Simulation summary

When the (11-20) face of NiPt2Co (R-3m, no. 166) (thickness t = 4.0 Å) is calculated with PBEsol, the calculated band gap is 0.00 eV.
When the (010) surface of PbHfO3 (P21/m) (6.9 Å film) is calculated with r2SCAN, the surface energy is 0.87 J/m².